Computed values

Within DFT-r2SCAN, orthorhombic LaTa₄Ge₂ (Cmmm, #65) is found to have a compression modulus of 139 GPa. Within r²SCAN with spin–orbit coupling, C4H12BKO12Sr (P1) is found to have a hole-band spin splitting of 0.00 meV and a spin splitting of the conduction band of 0.00 meV. orthorhombic SrRh₅Sb₃ (Cmcm, #63) was studied in DFT-r2SCAN, where its 4d orbital population per Rh atom (occupied states) equals 8.5, its centroid of the occupied Rh 4d PDOS (E_F = 0) equals -2.42 eV, its 5s orbital population per Sb atom (occupied states) equals 1.5, its centroid of the occupied Sb 5s PDOS (E_F = 0) equals -10.34 eV, its 5p orbital population per Sb atom (occupied states) equals 3.4 and its centroid of the occupied Sb 5p PDOS (E_F = 0) equals -4.05 eV. Within DFT-r2SCAN, TmCo2B2C (I4/mmm) is found to have a real part of the dielectric function at 633 nm of 1.1 and an ε″(633 nm) of 27. Within DFT-r2SCAN, orthorhombic Ti₃VZn₂ (Cmmm, #65) is found to have a computed band gap of 0.00 eV. monoclinic Ba₂SiSe₂S₂ (P2₁/m, #11) was studied in r²SCAN+rVV10, where its compression modulus equals 35 GPa. La2IrSi3 (P6/mmm) was studied in DFT-r2SCAN, where its L* value equals 76, its a* equals -2, its b* coordinate in CIELAB colour space equals 7 and its C* equals 7. Within DFT-r2SCAN, YIr2Al2 (I4/mmm) is found to have a hyperbolic spectral bandwidth Δ(ħω) of 0.00 eV and an avg. Im ε_inter for λ from 800 to 2500 nm of 32. tetragonal Ta₂Co₂AlSb (I4̄2d, #122) was studied in DFT-r2SCAN, where its C11 equals 345 GPa, its C12 equals 106 GPa, its C13 equals 104 GPa, its C33 equals 338 GPa, its C44 equals 96.4 GPa and its C66 equals 97.5 GPa. orthorhombic NiInGaO₄ (Imma, #74) was studied in r²SCAN+U shifted to the HSE06 gap, where its index of refraction for a-polarized light (589 nm) equals 2.00, its refractive index n along [010] at λ = 589 nm equals 2.03 and its n_c(589 nm) equals 2.01. Within DFT-r2SCAN, ScZrRuCu (P4mm) is found to have a Fermi-level density of states of 0.68 per eV per atom. SrY5S6 (C2/m) was studied in DFT-r2SCAN, where its C44 equals 74.1 GPa, its C55 equals 74.9 GPa, its C66 equals 52.8 GPa, its C15 equals -31.1 GPa, its C25 equals 32.0 GPa and its C35 equals 0.1 GPa. Within DFT-HSE06, monoclinic SrPdSn (P2₁/c, #14) is found to have a computed band gap of 0.00 eV. orthorhombic SiS₂ (Pna2₁, #33) was studied in DFT-r2SCAN, where its K/μ equals 1.23, its v_l equals 5.14 km s⁻¹, its transverse wave speed c_T equals 3.21 km s⁻¹, its average speed of sound equals 3.54 km s⁻¹, its Debye temperature equals 375 K and its minimum lattice thermal conductivity equals 0.82 W/mK. Within r²SCAN+U, paraelectric hexagonal YMnO3 (P63/mmc) is found to have a K/μ of 2.19, a v_l of 7.35 km s⁻¹, a transverse wave speed c_T of 3.92 km s⁻¹, an average speed of sound of 4.38 km s⁻¹, a Debye temperature of 561 K and a minimum lattice thermal conductivity of 1.6 W/mK. Within DFT-r2SCAN, CaYIr (F-43m) is found to have an imaginary part of the interband dielectric function at 3 eV of 11 and an imaginary part of the interband dielectric function at 5 eV of 9.8. Within DFT-HSE06, orthorhombic KHClF (Ima2, #46) is found to have a computed band gap of 6.53 eV. rhombohedral KSbTe₂S₆ (R3, #146) was studied in r²SCAN+rVV10, where its hole effective mass in the ab plane equals 1.1 m0 and its hole effective mass along c equals 2.0 m0. V2O5 (Fdd2) was studied in DFT-r2SCAN, where its energy offset between the first and second valence bands equals 0.00 eV. monoclinic AgPb₂NpO₈ (C2/m, #12) was studied in DFT-r2SCAN, where its formation enthalpy equals -1.47 eV/atom. rhombohedral Ba₄MgIr₃O₁₂ (R3̄m, #166) was studied in DFT-r2SCAN, where its net magnetic moment μ equals 0.00 μ_B/atom. Within DFT-r2SCAN, tetragonal RuPt₅ (P4/mmm, #123) is found to have an avg. Im ε_inter for λ from 800 to 2500 nm of 91. Within r²SCAN+U, Rb2SrPuO4 (P2/m) is found to have an average Rb Bader charge of 0.81 e, an average Sr Bader charge of 1.56 e, an average Pu Bader charge of 2.33 e and an average O Bader charge of -1.38 e. Within DFT-r2SCAN, cubic K₄PaNb₃O₁₂ (Im3̄m, #229) is found to have a formation enthalpy of -2.89 eV/atom.